Au3SbBi2 (Cmcm) / BEEF-vdW / near-Fermi-level density of states (DOS, window half-width ≈ 0.4 eV): 0.434 states/eV per atom